Calculated properties

Ag$_{3}$RbTe$_{2}$ (C2/m) by HSE06+D3 => ΔE$_{f}$ -0.46 eV/atom
ZrSnNb$_{2}$P$_{6}$O$_{24}$ (R3) by r²SCANh => ΔE$_{f}$ -2.64 eV/atom
BiAg$_{2}$Pd$_{5}$ (I4/mmm) by r2SCAN meta-GGA => ΔE$_{f}$ -0.17 eV/atom
HgMg$_{3}$Se$_{4}$ (P-43m) by r2SCAN meta-GGA => ΔE$_{f}$ -1.16 eV/atom
SnTi$_{8}$ (I4/mmm) by r²SCAN+rVV10 => ΔE$_{f}$ -0.12 eV/atom
V$_{7}$In$_{8}$FeO$_{32}$ (Fmm2) by r2SCAN meta-GGA => ΔE$_{f}$ -2.15 eV/atom
InY$_{4}$Te$_{3}$ (Pm-3m) by r²SCAN+rVV10 => ΔE$_{f}$ -1.35 eV/atom
ScY$_{3}$O$_{6}$ (Ia-3) by r2SCAN meta-GGA => ΔE$_{f}$ -3.85 eV/atom
Bi$_{2}$SrTe$_{4}$ (R-3m) by r2SCAN meta-GGA => ΔE$_{f}$ -0.74 eV/atom
Zn$_{3}$Ca$_{4}$Si (Pmm2) by DFT (PBEsol) => ΔE$_{f}$ -0.30 eV/atom
Zn$_{4}$TeSe$_{3}$ (Pmm2) by r²SCAN+rVV10 => ΔE$_{f}$ -0.74 eV/atom
Ga$_{9}$Pd$_{2}$Mg$_{3}$ (Immm) by r²SCAN+rVV10 => ΔE$_{f}$ -0.29 eV/atom
Mg3Bi2O (Cmcm) by r²SCAN+rVV10 => ΔE$_{f}$ -1.03 eV/atom
Al$_{2}$Pt$_{3}$Y (P6$_{3}$/mmc) by r2SCAN meta-GGA => ΔE$_{f}$ -1.26 eV/atom
Hg$_{8}$Te$_{7}$Se (F-43m) by r²SCAN+rVV10 => ΔE$_{f}$ -0.16 eV/atom
Cu5Au6 (Immm) by r2SCAN meta-GGA => ΔE$_{f}$ -0.02 eV/atom